With r2SCAN, we obtain for W replacing Ga, with added F, close to the interface of the a-SiO$_2$/a-InGaZnO$_4$ heterostructure, model no. 2 (4.0 Å into the amorphous InGaZnO4 from interface 1) (remark: one site in one model; includes a wider rearrangement of the stack; an unsure charge correction; not checked against measurements) a passivation reaction energy referenced to F$_2$ molecules, with the Fermi level at mid-gap of amorphous InGaZnO$_4$ (negative = exothermic) of -2.85 eV and a passivation reaction energy with HF as source and 1/2 H$_2$ as by-product, E$_F$ at mid-gap of amorphous InGaZnO$_4$ (negative if exothermic) of -0.03 eV.